First-principles data

formula  symmetry  system  functional  calculated band gap [eV]
orthorhombic TaVSi  Pnma, no. 62  (001) surface plane, 15.7 Å film  SCAN+rVV10  0.00
Zn3HgGe2Te8  C2  -  HSE  0.68